DFT results

1. Y4AlS3 in Cmmm, No. 65, cadmium substituting for aluminum, 1 in 4: HSE06 electronic DOS in a window of about ±0.4 eV centered on the Fermi energy 0.304 states/eV per atom
2. YCoAl5 in P4/mmm, No. 123, neutral aluminum on the cobalt site, 28-atom cell: HSE06 electronic DOS in a window of about ±0.4 eV centered on the Fermi energy 0.260 states/eV per atom
3. Ta2NbIr in P42/mmc, No. 131: rev-vdW-DF2 electronic DOS in a window of about ±0.4 eV centered on the Fermi energy 0.648 states/eV per atom
4. LaCo2Pt3 in Cmmm, No. 65: r²SCAN electronic DOS in a window of about ±0.4 eV centered on the Fermi energy 0.570 states/eV per atom, spin polarization P close to the Fermi level -48.47 %, isotropic shear modulus μ (Hill approximation) 60.36 GPa, Young's modulus (Voigt–Reuss–Hill average) 161.0 GPa, largest atomic spin magnetic moment 2.080 Bohr magnetons, Poisson's ratio νH in the Hill approximation 0.334
5. La4RuGa2 in P1, No. 1: PBEsol electronic DOS in a window of about ±0.4 eV centered on the Fermi energy 0.889 states/eV per atom
6. W2Mo7Pt3 in Pm: TM electronic DOS in a window of about ±0.4 eV centered on the Fermi energy 0.820 states/eV per atom
7. Hf4TaSe5Te5 in P3m1, No. 156, lanthanum substituting for hafnium (site 4 of 4), 1 in 12: mTASK electronic DOS in a window of about ±0.4 eV centered on the Fermi energy 0.202 states/eV per atom
8. MgNi4Sb in F-43m, No. 216, indium substituting for magnesium, 1 in 4: HSE06 electronic DOS in a window of about ±0.4 eV centered on the Fermi energy 0.479 states/eV per atom
9. Sn4S3Se3Te2 in Pm, No. 6, neutral tin on the tellurium site (site 2 of 2), 24-atom cell: HSE06+D3(BJ) electronic DOS in a window of about ±0.4 eV centered on the Fermi energy 0.176 states/eV per atom
10. LaIrPtGa2 in Cmme, No. 67, cobalt substituting for platinum, 1 in 6: PBEsol electronic DOS in a window of about ±0.4 eV centered on the Fermi energy 0.550 states/eV per atom
11. L21 FeCo2Ge, silver substituting for germanium, 1 in 8: PBEsol electronic DOS in a window of about ±0.4 eV centered on the Fermi energy 0.943 states/eV per atom, spin polarization P close to the Fermi level -57.99 %, net magnetic moment of the simulation cell (spin only) 43.26 Bohr magnetons, largest atomic spin magnetic moment 2.860 Bohr magnetons
12. Ti5In in P-62m, No. 189, neutral vacant indium site, 36-atom cell: HSE06 electronic DOS in a window of about ±0.4 eV centered on the Fermi energy 0.636 states/eV per atom